compound, space group, system, functional, remark, result, lab value
MgCd3SeTe3, C2, on the lattice of MgMn3SeTe3, PBEsol, -, average nearest-neighbor distance 2.604 angstrom; mean distance d_avg of the 4 nearest atoms from the Cd site 2.662 angstrom, -
VMo, Cmmm, -, r²SCAN, -, "average DOS within approximately ±0.2 eV of the Fermi level 0.875 states/eV per atom; Fermi-surface average of vF 5.199 10⁵ m/s; G_Hill 71.42 GPa; VRH Young's modulus 194.5 GPa; Poisson's ratio (Voigt–Reuss–Hill average) 0.362; speed of sound (longitudinal, polycrystalline) 6.250 km/s", -
CoNb4, "Fmmm, no. 69", -, PET-OMat-S (machine-learned potential), -, "G_Hill 41.38 GPa; VRH Young's modulus 115.2 GPa; Poisson's ratio (Voigt–Reuss–Hill average) 0.393; speed of sound (longitudinal, polycrystalline) 5.232 km/s; polycrystalline transverse sound velocity 2.201 km/s; Debye temperature ΘD from the average sound velocity 289.7 K", -
N2O2Pt, "R-3m, no. 166", (0001)-plane biaxial strain: +1.5%, rev-vdW-DF2, -, minimum optical phonon frequency ω_min at the Γ point (imaginary modes negative) 56.92 cm^-1, -
CaScSb, P4/nmm, -, AM05+SOC, -, formation energy -0.81 eV per atom, -
Y2GaSi2, P4/mbm, -, HSE06, "doubtful: the k-mesh, or the interpolation on it, may be too coarse", average DOS within approximately ±0.2 eV of the Fermi level 0.312 states/eV per atom, -
Cu4S3TeTi, "Cm, no. 8", -, PBEsol, -, mean high-frequency relative permittivity 11.34; directionally averaged long-wavelength refractive index 3.368, -
B2NP, "P3m1, no. 156", "ε_biax = +3% in the (11-20) plane, all other strains zero", GFN1-xTB (tight binding), -, E_strain 27.85 meV atom⁻¹; half-trace of the in-plane stress tensor (compression negative) 15.57 GPa, -
Ag2GeHgS3Te, "Cm, no. 8", -, r²SCAN, -, minimum optical phonon frequency ω_min at the Γ point (imaginary modes negative) 17.80 cm^-1, -
LiO8, "Cm, no. 8", +3% shear deformation between [010] and [100], r²SCAN, doubtful: two programs disagree under PBEsol, average nearest-neighbor distance 1.315 angstrom; d_min(O–first shell) 1.210 angstrom; distance from O to its farthest first-shell neighbor 1.235 angstrom, -
WO3 (tungsten trioxide), "Pbcn, no. 60", uniaxially strained by +0.5% along [100], r²SCAN, -, E_strain 0.267 meV atom⁻¹; uniaxial tensile stress (negative in compression) 0.467 GPa, -
IrCo7, Fm-3m, on the lattice of IrRh7, rMS-RPBEl, -, average DOS within approximately ±0.2 eV of the Fermi level 0.706 states/eV per atom; near-EF spin polarization -47.70 %; highest spin moment of any atom 2.022 μ_B, -
Al3Ni2, "Immm, no. 71", (100)-plane biaxial strain: +1%, r²SCAN, -, lattice parameter along the a axis 2.775 angstrom; cell length b 3.669 angstrom; c-axis length 12.91 angstrom; ρ 5.010 g/cm3; average nearest-neighbor distance 2.435 angstrom; d_min(Al–first shell) 2.428 angstrom, unstrained Al3Ni2 (P-3m1): density 4.9 g/cm³
Ga3In3S3Se2Te, "P31m, no. 157", -, PET-OMat-S+D3(BJ) (machine-learned potential), -, formation energy -0.48 eV per atom, -
Sn2SiC3, Imm2, -, PET-OMAD-S (machine-learned potential), -, G_Hill 96.69 GPa; VRH Young's modulus 240.0 GPa; Γ-point frequency of the computational cell's topmost phonon branch 765.3 cm^-1; mixing energy relative to SiC and SnC in the F-43m structure 58.77 meV atom⁻¹; Poisson's ratio (Voigt–Reuss–Hill average) 0.241; Vickers hardness (empirical model) 14.60 GPa, -
C40 vanadium disilicide, -, uniaxially strained by -2.4% along [11-20], r²SCAN, -, c-axis length 6.343 angstrom; ρ 4.830 g/cm3; average nearest-neighbor distance 2.470 angstrom; d_min(Si–first shell) 2.461 angstrom; distance from Si to its farthest first-shell neighbor 2.662 angstrom; average strain perpendicular to the loading direction 0.332 %, "unstrained VSi2 (hexagonal, CrSi2 type, P6222): a = 4.562, c = 6.359 Å; unstrained VSi2 (hexagonal, P6222): density 4.7 g/cm³"
HfZr3F8, R3m, -, r²SCAN+D3(BJ), -, average volume per atom 13.6 Å3/atom, -
HfSn2, "Cmcm, no. 63", (001)-plane biaxial strain: -2.25%, r²SCAN, -, average volume per atom 22.2 Å3/atom, -
ZrSi2, Cmcm, "+3% uniaxial strain along [100], other dimensions held", PBEsol, -, average DOS within approximately ±0.2 eV of the Fermi level 0.266 states/eV per atom; E_strain 11.04 meV atom⁻¹; uniaxial tensile stress (negative in compression) 7.012 GPa, -
Ca2Si (dicalcium silicide), "Fm-3m, no. 225", -, vdW-DF3-opt1, without LO-TO splitting, ω_max(Γ) 226 cm^-1, -
Fe3Co2Ni, P2/m, -, LDA, -, average DOS within approximately ±0.4 eV of the Fermi level 1.151 states/eV per atom; near-EF spin polarization -51.61 %; highest spin moment of any atom 2.551 μ_B, -
NbVN, P4/nmm, -, PBEsol, -, elastic stiffness coefficient c33 485.8 GPa; elastic stiffness coefficient c44 124.8 GPa; direction-averaged Drude plasma frequency 5.492 eV; ωp (basal plane) 6.108 eV; unscreened plasma frequency along c 3.983 eV; direction-averaged ρλ 9.051 10⁻¹⁶ Ω m², -
Hf2SSe5Zr, "Cm, no. 8", -, optB86b-vdW, doubtful: it includes the strain energy of another functional's geometry, formation energy -1.42 eV per atom, -
CdIn2O6Si, "R3, no. 146", -, PET-OMAD-S (machine-learned potential), -, average volume per atom 11.5 Å3/atom, -